formula; space group; case; functional; remark; D(E) averaged from about 0.2 eV below to about 0.2 eV above EF [states/eV per atom]
Al₇Cu; P4/mmm; same cell size and shape as AgAl₇; DFT (r2SCAN); doubtful; 0.344